| Formula | Space group | System | Theory | Result |
|---|---|---|---|---|
| BaSr3Sb2O | I4mm | 600 K | r2SCAN+rVV10 | a-axis κph within one 100 nm crystallite 1.3 W m-1 K-1; lattice thermal conductivity along the b axis within a single 100 nm grain 1.3 W m-1 K-1; grain-interior phonon thermal conductivity parallel to c at 100 nm grain size 0.54 W m-1 K-1 |
| NaYO2 | C2/c | at 300 K | r²SCAN | frequency at 50% cumulative lattice thermal conductivity 69 1/cm; frequency at 90% cumulative lattice thermal conductivity 225 1/cm |